rhombohedral CsKS (R-3m, No. 166); PBEsol (remark: without LO-TO splitting); highest optical phonon frequency at Γ 180 cm^-1
trigonal Li3ScAs2 (P-3m1, No. 164); HSE06 (remark: without LO-TO splitting); highest optical phonon frequency at Γ 476 cm^-1
monoclinic Ba2AgAuO4 (C2/m, No. 12), +1.12% shear strain between [100] and [001]; PET-OMAD-S (machine-learned potential) (remark: without LO-TO splitting); highest optical phonon frequency at Γ 550 cm^-1
Ba2LuO3Br (P4/nmm); GAM; one-third of the trace of the high-frequency dielectric tensor 3.909; mean long-wavelength refractive index 1.977; birefringence n_∥ − n_⊥ relative to the optic axis 0.033
rhombohedral ordered Ba0.5Sr0.5Te (R3m, No. 160); PBEsol; polycrystalline longitudinal sound velocity 3.322 km/s; speed of sound (shear waves, polycrystal) 1.854 km/s; Debye temperature Θ_D from the average sound velocity 181.2 K
tetragonal TaRu (P4/nmm, No. 129); r²SCAN; bulk resistivity at room temperature 30.8 μΩ cm
rhombohedral Mg2Zn5STe6 (R3m, No. 160); PBEsol; softest optical mode frequency at q = 0 (negative if unstable) 19.37 cm^-1
beta-WO3 (Pbcn, No. 60), -0.5% uniaxial strain along [100]; HSE06; theoretical minimum direct band gap 2.683 eV; energy difference ΔE with respect to the unstrained lattice -0.056 meV per atom; applied uniaxial stress (σ > 0 for tension) 0.972 GPa; vs measured: unstrained WO3 (P21/c): smallest direct gap 3.5 eV (direct optical gap, photoelectrochemical)
tetragonal TiCrC (P4/nmm, No. 129); HSE06; theoretical band gap 0.00 eV
LuAlO3 (Imma); PBEsol; formation energy per atom -3.37 eV/atom
hexagonal BaSr2BPO3 (P63mc, No. 186); r2SCAN+D3(BJ); mean atomic volume 19.7 Å³ per atom
rhombohedral RbNbO3 (R3m, No. 160); LDA; softest optical mode frequency at q = 0 (negative if unstable) 160.8 cm^-1
Sr2Mg4Bi3Sb (Amm2); Hartree-Fock; mean atomic volume 33.6 Å³ per atom
orthorhombic MoRuCoSi3 (Pmm2, No. 25); PBEsol; density of states N(E) averaged over approximately E_F ± 0.4 eV 0.455 states/eV per atom
FeSi-type PtAl, +2.25% shear strain between [110] and [001]; SevenNet-0 (machine-learned potential) (remark: without LO-TO splitting); highest optical phonon frequency at Γ 303 cm^-1
orthorhombic Y2ZnSi (Amm2, No. 38); HSE06; softest optical mode frequency at q = 0 (negative if unstable) 126.2 cm^-1
tetragonal RhNiSb (P4/nmm, No. 129); PBEsol; mean atomic volume 15.0 Å³ per atom
orthorhombic ordered Cd0.25Zn0.75Te (Pmm2, No. 25); r2SCAN+D3(BJ); theoretical minimum direct band gap 1.534 eV
monoclinic MgZn5S2Se4 (Cm, No. 8), -1.5% uniaxial strain along [001]; HSE06; theoretical band gap 2.79 eV
orthorhombic CeZn2GaAl (Imm2, No. 44); PET-OMat-S (machine-learned potential); K_0 71 GPa
rhombohedral InGa4PBi4 (R3m, No. 160), on the lattice of InGa4PSb4; r²SCAN (remark: without LO-TO splitting); highest optical phonon frequency at Γ 327 cm^-1
tetragonal LaPb2 (I41/amd, No. 141); r2SCAN+rVV10; formation energy per atom -0.48 eV/atom; vs measured: LaPb2 (phase not stated): formation enthalpy -180.8 kJ/mol (direct isoperibol calorimetry)
NaCuHgSnSe4 (I-4), -2.4% biaxial strain in the (110) plane; r2SCAN+rVV10; energy difference ΔE with respect to the unstrained lattice 7.563 meV per atom; mean in-plane stress σ_∥ (positive = tensile) -1.854 GPa
FrCuS (Cmcm); DD-r2SCANH; theoretical minimum direct band gap 3.476 eV